Within r2SCAN, a Ge vacancy near the interface of a pseudomorphic Ge layer grown on Si(001) (0.7 Å into the Ge from interface 1, at a site bonded to 2 Ge + 2 Si) (remark: one site in one model; the same calculation in HSE06 missed its lab check) is found to have a (-1/-2) charge transition level above the Ge VBM of 0.02 eV.

Within HISS, interstitial H near the interface of GeO2 on Ge(110) (7.7 Å into the Ge from interface 1, bonded to 2 Ge at charge +1, bonded to 1 Ge at charge -1) (remark: one site in one model; a metastable level in HSE06; its depth differs with its charge; the same calculation in HSE06 missed its lab check) is found to have a (0/-1) charge transition level above the Ge VBM of 0.30 eV.

a near-interface Ge vacancy in SiO₂/Ge(001) (3.4 Å on the Ge side of interface 1, site bonded to 4 Ge atoms) was studied in TASK (remark: one site in one model; not converged with the cell's size; the same calculation in HSE06 missed its lab check), where its (-1/-2) charge transition level above the Ge VBM equals 0.18 eV.

O vacancy close to the Ge(001)/HfO₂ interface (depth 0.4 Å into a-HfO₂ above interface 1, the upper Ge(001) face) was studied in r2SCAN (remark: one site in one model; one charge is only metastable; includes a wider rearrangement of the stack; the carrier is trapped on other atoms nearby; the same calculation in HSE06 missed its lab check), where its (+1/0) charge transition level above the Ge VBM equals -0.29 eV.

Within TASK, interstitial H near the interface of Al2O3 on Ge(001) (0.5 Å into the amorphous Al2O3 from interface 2, the lower (001) face of Ge against Al2O3, bonded to 1 O at charge +1, bonded to 1 O at charge -1) (remark: one site in one model; one charge is only metastable; the H stays a proton, with its electrons on the stack's own atoms; not converged with the cell's size; the same calculation in HSE06 missed its lab check) is found to have a (0/-1) charge transition level above the Ge VBM of -0.19 eV.